DFT results

Within r²SCAN on r²SCAN+rVV10 geometries, reacted InMe3 (split into CH3In (on Mo) and 2 × CH3 (on Mo)) on p(2×1)-O/Mo(110) (0.5 ML, threefold hollow) (adsorption density 0.89 nm⁻²) (remark: other products may be lower) is found to have an adsorbate-modified work function of 4.15 eV.